Computed values

Formula, Symmetry, System, Functional, Longest distance from Cr to its first shell of neighbours [Å]
orthorhombic Au₅Cr, Cmmm, -0.75% (001) biaxial strain, r2SCAN meta-GGA, 2.901